Calculated properties

Formula & Case & Theory & Remark & Shortest O-Zn bond distance [Å] & max. O-Zn bond distance [Å] & O–B(ads) bond length [Å] \\
\hline
adsorbate-free wurtzite-type ZnO(10$\bar{1}$0) & surface O atom (bonded to 3 Zn, and to B of the adsorbate; 0.1 Å above the adsorbate-free surface's top heavy atom) beside reacted BCl3 (split into BCl2 (on O and Zn) and Cl (on Zn)), coverage 0.75 × 10¹⁴ cm⁻² & r2SCAN+rVV10 & other products may be lower & 2.13 & 2.22 & 1.33 \\